Computed values

crystal & symmetry & system & theory & remark & result \\
\hline
Al$_{3}$Zr & I4/mmm & randomly placed Zr vacancies, D023 structure, 2.9 per 100 lattice sites, or 12% of the Zr sites & r2SCAN on PBEsol geometries & - & approximate relative contribution of zirconium to the PDOS at E$_{F}$ 69 %; approximate relative contribution of aluminum to the PDOS at E$_{F}$ 31 % \\
Ru$_{45}$Ta$_{30}$C$_{25}$ (amorphous) & - & melt-quenched & r2SCAN on PBEsol geometries & a learned potential made the glass & rough relative contribution of ruthenium to the PDOS at the Fermi level 69 %; rough relative contribution of tantalum to the PDOS at the Fermi level 27 %; rough relative contribution of carbon to the PDOS at the Fermi level 4 % \\
OsSi & Pm$\bar{3}$m & randomly placed Si atoms on Os sites, 6.1 per 100 lattice sites, or 12% of the Os sites & r2SCAN on PBEsol geometries & many defects may have changed form on relaxing & approximate relative contribution of silicon to the PDOS at E$_{F}$ 30 %; approximate relative contribution of osmium to the PDOS at E$_{F}$ 70 % \\
IrAl & Pm$\bar{3}$m & randomly placed Al atoms on Ir sites, 11.8 per 100 lattice sites, or 24% of the Ir sites & r2SCAN on PBEsol geometries & a cell changed shape, which a film might not allow & approximate relative contribution of iridium to the PDOS at E$_{F}$ 87 %; approximate relative contribution of aluminum to the PDOS at E$_{F}$ 13 % \\
RuAl & Pm-3m & randomly placed interstitial O atoms, 2.8 per 100 lattice sites & r2SCAN on PBEsol geometries & - & approximate relative contribution of ruthenium to the PDOS at E$_{F}$ 100 %; approximate relative contribution of aluminum to the PDOS at E$_{F}$ 0.0 %; approximate relative contribution of oxygen to the PDOS at E$_{F}$ 0.0 % \\
RhSi & Pnma & antisite disorder, long-range order parameter 0.90, where 1 is ordered and 0 random & r2SCAN on PBEsol geometries & a cell changed shape, which a film might not allow & approximate relative contribution of silicon to the PDOS at E$_{F}$ 11 %; approximate relative contribution of rhodium to the PDOS at E$_{F}$ 89 % \\
TiC & Fm$\bar{3}$m & randomly placed Ti vacancies, 12.0 per 100 lattice sites, or 24% of the Ti sites & r2SCAN on PBEsol geometries & many defects may have changed form on relaxing; some light atoms bonded to each other; not fully relaxed & approximate relative contribution of titanium to the PDOS at E$_{F}$ 61 %; approximate relative contribution of carbon to the PDOS at E$_{F}$ 39 % \\
RuSi & Pm$\bar{3}$m & randomly placed Ru vacancies, 2.8 per 100 lattice sites, or 6% of the Ru sites & r2SCAN on PBEsol geometries & - & approximate relative contribution of silicon to the PDOS at E$_{F}$ 19 %; approximate relative contribution of ruthenium to the PDOS at E$_{F}$ 81 % \\
Re$_{2}$Al & I4/mmm & randomly placed Al vacancies, 6.2 per 100 lattice sites, or 19% of the Al sites & r2SCAN on PBEsol geometries & a cell changed shape, which a film might not allow & approximate relative contribution of aluminum to the PDOS at E$_{F}$ 1 %; approximate relative contribution of rhenium to the PDOS at E$_{F}$ 99 % \\
TaN & P$\bar{6}$m2 & randomly placed C atoms on N sites, 2.9 per 100 lattice sites, or 6% of the N sites & r2SCAN on PBEsol geometries & - & approximate relative contribution of tantalum to the PDOS at E$_{F}$ 93 %; approximate relative contribution of nitrogen to the PDOS at E$_{F}$ 6 %; approximate relative contribution of carbon to the PDOS at E$_{F}$ 1 % \\
FeSi$_{2}$ & P4/mmm & randomly placed Fe vacancies, 6.2 per 100 lattice sites, or 19% of the Fe sites & r2SCAN on PBEsol geometries & - & approximate relative contribution of iron to the PDOS at E$_{F}$ 85 %; approximate relative contribution of silicon to the PDOS at E$_{F}$ 15 % \\
NiSi & Pnma & randomly placed interstitial O atoms, 12.0 per 100 lattice sites & r2SCAN on PBEsol geometries & a cell changed shape, which a film might not allow; not fully relaxed & approximate relative contribution of nickel to the PDOS at E$_{F}$ 80 %; approximate relative contribution of silicon to the PDOS at E$_{F}$ 16 %; approximate relative contribution of oxygen to the PDOS at E$_{F}$ 4 % \\
ZrN & Fm-3m & randomly placed N vacancies, 5.8 per 100 lattice sites, or 12% of the N sites & r2SCAN on PBEsol geometries & - & approximate relative contribution of zirconium to the PDOS at E$_{F}$ 85 %; approximate relative contribution of nitrogen to the PDOS at E$_{F}$ 15 % \\
Al$_{3}$Nb & I4/mmm & randomly placed Al atoms on Nb sites, D022 structure, 6.2 per 100 lattice sites, or 25% of the Nb sites & r2SCAN on PBEsol geometries & - & approximate relative contribution of aluminum to the PDOS at E$_{F}$ 28 %; approximate relative contribution of niobium to the PDOS at E$_{F}$ 72 % \\
PtAl & P2$_{1}$3 & randomly placed Al atoms on Pt sites, 6.2 per 100 lattice sites, or 12% of the Pt sites & r2SCAN on PBEsol geometries & - & approximate relative contribution of aluminum to the PDOS at E$_{F}$ 17 %; approximate relative contribution of platinum to the PDOS at E$_{F}$ 83 % \\
TiSi$_{2}$ & Fddd & antisite disorder, long-range order parameter 0.74, where 1 is ordered and 0 random & r2SCAN on PBEsol geometries & - & approximate relative contribution of titanium to the PDOS at E$_{F}$ 81 %; approximate relative contribution of silicon to the PDOS at E$_{F}$ 19 % \\